{"formula": "SrNiO3", "sg": "Pm-3m", "xc": "DFT (r2SCAN)", "critical strain at the ideal tensile strength [%]": 16, "σ_ideal for tension along a cube edge [GPa]": 14.53}
{"formula": "rhombohedral Mg1 O3 Pt1", "sg": "R-3, no. 148", "xc": "hybrid DFT (HSE06)", "calculated Eg^dir [eV]": 3.95, "calculated fundamental gap including spin–orbit effects [eV]": 3.84}
{"formula": "Ni4SnSb12", "sg": "Im-3", "xc": "DFT (r2SCAN)", "crystallographic density Dx [g cm⁻³]": 7.61, "E_compound − E_competing phases [meV per atom]": 74, "cohesive energy [eV atom⁻¹]": 3.13, "density of states at the Fermi level [per eV per atom]": 0.55}
{"formula": "cubic Pt1 Sn1 Te1", "sg": "P2₁3, no. 198", "xc": "hybrid DFT (HSE06)", "total magnetic moment per atom [μB per atom]": 0.0}
{"formula": "tetragonal Ag1 Te2 Y1", "sg": "P-42₁m, no. 113", "xc": "hybrid DFT (HSE06)", "calculated Eg^dir [eV]": 1.50}
{"formula": "monoclinic B2 Ba1 S4", "sg": "Cc, no. 9", "xc": "r2SCAN+rVV10", "enthalpy of formation [eV atom⁻¹]": -1.2}
{"formula": "(001)-oriented orthorhombic Co5 Fe3 surface", "sg": "Cmmm, no. 65", "xc": "DFT (r2SCAN)", "surface energy σ [J/m²]": 2.5}
{"formula": "tetragonal Be1 Fe1 Te2", "sg": "P-4m2, no. 115", "xc": "hybrid DFT (HSE06)", "calculated energy band gap [eV]": 2.3}
{"formula": "(02-21)-oriented rhombohedral B6 Co12 Nd1 surface", "sg": "R-3m, no. 166", "xc": "DFT (r2SCAN)", "work function [eV]": 4.1}
{"formula": "rhombohedral Al1 P1 S1 Zn1", "sg": "R3m, no. 160", "xc": "hybrid DFT (HSE06)", "calculated Eg^dir [eV]": 3.12}
{"formula": "cubic Bi1 O8 Sr6", "sg": "Fm-3m, no. 225", "xc": "DFT (r2SCAN)", "crystallographic density Dx [g cm⁻³]": 5.33, "E_compound − E_competing phases [meV per atom]": 34, "cohesive energy [eV atom⁻¹]": 5.01, "density of states at the Fermi level [per eV per atom]": 0.20}
{"formula": "orthorhombic Al4 C4 Si1", "sg": "Pnma, no. 62", "case": "gap: HSE06, wavelength: 589, thickness: 500", "xc": "r2SCAN with independent particles and HSE06's gap, at long wavelengths", "n(0) (IPA)": 2.60, "static birefringence Δn (IPA)": 0.175}